Simulation summary

1. W2MnCoB2 (Pmn2_1): r2SCAN meta-GGA max. atomic moment 2.04 μB, μ_0M_s 0.00 T, unsigned degree of spin polarisation at EF 0.00 %, FM stabilisation energy against the most favourable competing order -13 meV per magnetic atom